Task: estimate the WC result for TiCo (Pm-3m) (at 12 GPa) (remark: doubtful).
Answer: magnetic moment 0.25 μB per atom

Task: estimate the AM05 result for strontium titanium ruthenium oxide (Sr2TiRuO6) (No. 123) (external pressure of 4.5 GPa).
Answer: magnetic moment 0.03 μB per atom